Simulation summary

At the HSE06 level, GaSnIO6 (space group P312) shows a calculated band gap of 1.97 eV. According to SCAN, ZnAl2Te4 (space group Fd-3m) has a calculated band gap of 0.86 eV. According to r²SCAN, Pb4S2SeTe (space group P4mm) (+4.5% uniaxial strain along [100]) (remark: doubtful: the gap is so narrow that the bands may be crossed or inverted) has a calculated band gap of 0.13 eV. At the WC level, Bi2AgK2Rb3 (space group R-3m) shows a calculated band gap of 0.18 eV.